{"compound": "InAlP₂:Be (P-4m2, [Be] = 3.4×10²⁰ cm⁻³, 3.12% of Al sites)", "system": "ordered alloy, periodic array of neutral dopants, at the undoped r2SCAN lattice, site symmetry -42m", "method": "r2SCAN meta-GGA", "remark": "not checked against measurements", "interatomic distance from Be averaged over its first nearest neighbors (1NN) [Å]": 2.253, "Be offset from the regular lattice position [Å]": 0.00, "mean NN distance dNN of the replaced atom (undoped host) [Å]": 2.389}